Calculated properties

## Mg7Mn5O12 (space group P3m1)
r2SCAN+U shifted to the HSE06 gap results
refractive index extrapolated to infinite wavelength: 1.86
electronic contribution to the dielectric constant: 3.47
refractive index at 589 nm: 1.90
zero-frequency electronic birefringence Δn(0): 0.014
birefringence at 589 nm: 0.017
Abbe number (νd): 38

## tetragonal YSc2Fe intermetallic (space group P4/mmm)
r2SCAN meta-GGA results
imaginary part of the interband dielectric function at 3 eV: 11
imaginary part of the interband dielectric function at 5 eV: 5.1

## monoclinic ordered Ta0.5Nb0.5S2 (space group Pm)
r2SCAN+rVV10 results
electron band mass: 2.10 m₀

## monoclinic thallium zinc chromium selenide (TlZnCrSe3) (space group P2_1/m)
r2SCAN meta-GGA results
electric field gradient Vzz at Tl: 6.31 ×10²¹ V/m²
electric field gradient asymmetry η at the thallium nucleus: 0.91
electric field gradient Vzz at Zn: -2.00 ×10²¹ V/m²
electric field gradient asymmetry η at the zinc nucleus: 0.79
modulus of the zinc nuclear quadrupole coupling e²Qq/h: 5.90 MHz
highest-frequency Zn NQR line: 1.61 MHz